| Crystal | Symmetry | System | Method | Remark | Result |
|---|---|---|---|---|---|
| Hg₄ZnS₅ | I4̄m2, tetragonal | -0.5% uniaxial strain along [100] | HSE06 hybrid DFT | - | theoretical minimum direct energy gap 0.744 eV; elastic strain energy 0.109 meV atom⁻¹; uniaxial stress (+ tensile, − compressive) -0.282 GPa |
| Mg2HfO4 | Fd-3m | - | HSE06 hybrid DFT | - | theoretical minimum direct energy gap 6.282 eV |
| half-Heusler niobium iron antimonide | - | - | M11 | - | theoretical minimum direct energy gap 7.013 eV |
| In₂Al₂SbAs₃ | P4̄m2, tetragonal | - | vdW-DF3-opt2 | doubtful: the gap is so narrow that the bands may be crossed or inverted | theoretical minimum direct energy gap 0.111 eV |